Formula, System, Theory, Remark, E_onset(with defect) − E_onset(without defect) for the same atom's O K-edge absorption [eV], O K-edge XAS spectral centroid relative to that of the same atom in the absence of the defect [eV]
amorphous InGaO_x (In/Ga = 1/2), "O atom (of a hydroxyl; neighbours Ga at 1.86 Å (which has 5 O), In at 2.28 Å (5 O); H at 0.973 Å; 0.97 Å from the defect) at interstitial H (charge +1; as a hydroxyl; nearest metals Ga at 2.5 Å, In at 2.9 Å, In at 2.9 Å, Ga at 3.0 Å and Ga at 3.2 Å)", LAK with a full core hole on r²SCAN geometries, such values missed their lab check; a learned potential made the glass; the structure isn't a minimum in HSE06, 1.75, 1.02
amorphous InZnO_x (In/Zn = 2/1), "O atom (neighbours In at 2.08 Å (which has 5 O), In at 2.18 Å (5 O), In at 2.24 Å (6 O), In at 2.53 Å (6 O); 1.98 Å from the defect) at an O vacancy (charge +2; the missing O was bonded to 3 In; nearest metals In at 2.0 Å, In at 2.0 Å, In at 2.2 Å, In at 3.4 Å and In at 3.4 Å)", r²SCAN with a full core hole, such values missed their lab check; a learned potential made the glass, 0.04, -0.39
amorphous InGaZnO₄ cooled from the melt at 270 K/ps, "O atom (of a hydroxyl; neighbours In at 2.12 Å (which has 5 O), Zn at 2.17 Å (5 O), In at 2.37 Å (6 O); H at 0.973 Å; 0.97 Å from the defect) at interstitial H (charge +1; as a hydroxyl; nearest metals Ga at 2.6 Å, Zn at 2.7 Å, In at 2.7 Å, In at 3.0 Å and In at 3.0 Å)", LAK with a full core hole on r²SCAN geometries, such values missed their lab check; a learned potential made the glass; includes a lasting rearrangement of the glass, 1.53, 0.99